Computed values

| Compound | Space group | System | measured | Functional | Remark | Result |
|---|---|---|---|---|---|---|
| MgCoRuTa | No. 216 | fixed TaRuCoZn cell | - | r2SCAN | doubtful | orientationally averaged ρλ figure of merit 75.53 10⁻¹⁶ Ω m² |
| HfBa2Se4 | No. 139 | biaxial ε∥ = +1.5%, (001) plane | - | r2SCAN | - | minimum optical phonon frequency ω_min at the Γ point (imaginary modes negative) 22.61 cm⁻¹ |
| Ge6SSeTe4 | P3m1 | -1% biaxial strain in the (0001) plane | - | rVV10 | - | minimum optical phonon frequency ω_min at the Γ point (imaginary modes negative) 28.88 cm⁻¹ |
| BiSr2Sb2 | No. 71 | - | - | MACE-MPA-0 (machine-learned potential) | without LO-TO splitting | highest phonon wavenumber at q = 0 (without LO–TO splitting) 119 cm⁻¹ |
| B20 MnSi | P213 | - | a = 4.557 Å (cubic), density 5.9 g/cm³ (cubic) | r2SCAN | - | length of lattice vector a 4.556 Å; D_calc 5.830 g/cm3; average distance from each atom to its closest neighbor 2.319 Å; minimum first-shell distance around Si 2.319 Å; longest Si–neighbour distance in the first coordination sphere 2.816 Å |
| ordered Cd0.25Zn0.75S | No. 38 | fixed MgZn3S4 cell | - | PBEsol | without LO-TO splitting | highest phonon wavenumber at q = 0 (without LO–TO splitting) 343 cm⁻¹ |
| AlInTe3 | No. 9 | - | - | PET-MAD-S 1.6 (machine-learned potential) | - | compression modulus 22 GPa |
| BeSrSbH | No. 156 | - | - | r2SCAN | - | length of lattice vector a 4.238 Å; unit-cell edge length c 4.931 Å; D_calc 4.750 g/cm3; average distance from each atom to its closest neighbor 1.983 Å; average distance d_avg from Sb to the 3 nearest atoms 2.525 Å |
| YRbTe2 | No. 194 | - | - | PBEsol | - | calculated minimum direct band gap 2.020 eV |
| Al3PtRh2 | No. 123 | - | - | PBEsol+DMFT | - | calculated band gap 0.00 eV |
| Au2MgSiSe4 | No. 121 | - | - | BEEF-vdW | without LO-TO splitting | highest phonon wavenumber at q = 0 (without LO–TO splitting) 372 cm⁻¹ |
| Ni2ZrSc | No. 225 | - | - | PBEsol+DMFT | - | largest long-lived d-shell local moment in the paramagnetic state 0.072 Bohr magnetons; maximum short-time (τ = 0) d-shell moment 1.032 Bohr magnetons; effective mass enhancement 1.152 |
| MoTa2 | No. 129 | - | - | GAM | without LO-TO splitting | highest phonon wavenumber at q = 0 (without LO–TO splitting) 252 cm⁻¹ |
| Pt8Ta | No. 139 | +1.6% strain along [100], no Poisson relaxation | - | PBEsol | - | minimum optical phonon frequency ω_min at the Γ point (imaginary modes negative) 83.68 cm⁻¹ |
| Au5ZrSb | No. 123 | - | - | r2SCAN | - | D_calc 13.87 g/cm3; average distance from each atom to its closest neighbor 2.913 Å; length of lattice vector a 4.218 Å; unit-cell edge length c 8.059 Å; d_avg (Au site to first-shell neighbours) 2.945 Å |
| LaAcCs2TeS3 | No. 6 | - | - | PBEsol0 | - | calculated minimum direct band gap 3.323 eV |